Computed values

orthorhombic Mg2GeO4 [Pnma], interstitial Ge
functional: r2SCAN with HSE06 band edges
transition level above valence band (+3/+2): 1.93 eV
transition level below conduction band (+3/+2): 3.55 eV
transition level above valence band (+2/0): 4.21 eV
transition level below conduction band (+2/0): 1.26 eV

ε-Fe3Ge
functional: r2SCAN meta-GGA
energy of formation: 0.0 eV/atom

BaZnTe2O7 [Ama2], interstitial H, in the growth that favours it most
functional: r2SCAN with HSE06 band edges
formation energy with Fermi level at valence band top (charge +1): -1.62 eV
formation energy with Fermi level at valence band top (charge -1): 3.64 eV

(100)-oriented β-NaFeO2-type MgSiN2 surface, N-terminated, with MgSi, N and N beneath
functional: r2SCAN meta-GGA
outer atoms move out from slab middle (N): -0.05 Å

monoclinic HfO2, defect pair of a C atom occupying an O lattice site and a Lu atom occupying a Hf lattice site
functional: r2SCAN meta-GGA
remark: the host may rearrange around C_O–Lu_Hf(+5); C_O–Lu_Hf(+5) may not be converged; the host may rearrange around C_O(+6); C_O(+6) may not be converged
binding energy (positive if they attract) (C_O(+6) + Lu_Hf(-1) → C_O–Lu_Hf(+5)): 1.48 eV

monoclinic Sr2ZnBiP [P21/m], C atom occupying a P lattice site
functional: r2SCAN+rVV10 with HSE06 band edges
emission width at 300 K (electron capture at charge 0): 0.31 eV

(100)-oriented monoclinic Fe7Sn8 surface [P2/m], Sn-terminated, with Fe beneath
functional: r2SCAN meta-GGA
work function: 4.4 eV

CuAl0.625Ga0.375Te2 [I-42d], randomly substituted solid solution
functional: HSE06 hybrid DFT
calculated band gap with spin-orbit coupling: 1.64 eV
calculated gap bowing: 0.59 eV

(210)-oriented cubic SnV4S8 surface [F-43m], S-terminated, with S (out of 3 S), V, 2 S (out of 3 S), V and Sn beneath, from the bulk band edges
functional: r2SCAN meta-GGA
electron affinity: 5.2 eV

cubic Sr2NF [Fd-3m], S atom occupying a N lattice site
functional: r2SCAN with HSE06 band edges
transition level above valence band (+1/0): 2.44 eV
transition level below conduction band (+1/0): 0.01 eV

orthorhombic ordered Hf0.5Zr0.5O2 [Cmmm], N atom occupying an O lattice site, 4g (0.3, 0, 0)
functional: r2SCAN with HSE06 band edges
emission width at 300 K (electron capture at charge 0): 0.66 eV

triclinic CuTiPSe5 [P-1], interstitial Cu
functional: HSE06 hybrid DFT
transition level above valence band (+1/0): 0.45 eV
transition level below conduction band (+1/0): 0.48 eV

hexagonal CaCuP [P63/mmc], O atom occupying a P lattice site, under the most favorable growth conditions for the defect
functional: r2SCAN with HSE06 band edges
formation energy with Fermi level in mid gap: 3.70 eV

AlZrSbO6 [P42nm], (111) surface, ending in O over Sb, from the bulk band edges
functional: r2SCAN meta-GGA
electron affinity: 3.8 eV

(10-10)-oriented hexagonal YAgSn surface [P63mc], AgSn-terminated, with 2 Y beneath
functional: r2SCAN meta-GGA
outer atoms move out from slab middle (Ag): -0.03 Å
outer atoms move out from slab middle (Sn): 0.04 Å

monoclinic ZrO2, defect pair of a Ca atom occupying a Zr lattice site and a Ca atom occupying a Zr lattice site
functional: HSE06 hybrid DFT
binding energy (positive if they attract) (Ca_Zr(-2) + Ca_Zr(-2) → Ca_Zr–Ca_Zr(-4)): -0.65 eV

Ca2Hf7O16 [R-3], (11-23) surface, ending in 5 O over 3 O, from the bulk band edges
functional: r2SCAN meta-GGA
ionization energy: 6.8 eV

(10-10)-oriented trigonal IrGe4 surface [P3121], Ge-terminated, with Ge beneath
functional: r2SCAN meta-GGA
work function: 4.5 eV

4H-SiC, defect pair of a Ti atom occupying a Si lattice site and O at an interstitial site
functional: HSE06 hybrid DFT
binding energy (positive if they attract) (Ti_Si(0) + O_i(+1) → Ti_Si–O_i(+1)): 0.85 eV
binding energy (positive if they attract) (Ti_Si(0) + O_i(0) → Ti_Si–O_i(0)): 1.15 eV
binding energy (positive if they attract) (Ti_Si(0) + O_i(-2) → Ti_Si–O_i(-2)): 1.01 eV

Ta2VTe6 [C2/m]
functional: r2SCAN+rVV10
layer thickness between outermost nuclei: 3.65 Å
layer spacing in the crystal: 6.96 Å
shortest contact between layers: 4.01 Å

(101)-oriented tetragonal PuSbTe surface [P4/nmm], Te-terminated, with Sb beneath
functional: r2SCAN+rVV10
moment within spheres of topmost atoms (Pu): 5.04 μB

tetragonal TaW7 [P4/mmm], neutral missing Ta atom, tantalum chemical potential at its upper limit
functional: r2SCAN meta-GGA
remark: ends as W on Ta's site beside a vacancy of W
defect formation energy: 4.4 eV

Y5Ge0.75Ga2.25 [P63/mcm], randomly substituted solid solution
functional: r2SCAN meta-GGA
energy of formation: -0.7 eV/atom

molybdenite (MoS2) [P63/mmc], Ta atom occupying a Mo lattice site, under the most favorable growth conditions for the defect
functional: r2SCAN+rVV10 with HSE06 band edges
remark: The perfect crystal gains by a distortion that a defect or a carrier set off in another calculation, so it is probably unstable at 0 K, and these numbers are for the undistorted form
formation energy with Fermi level at valence band top (charge 0): 0.24 eV
formation energy with Fermi level at valence band top (charge -1): 0.33 eV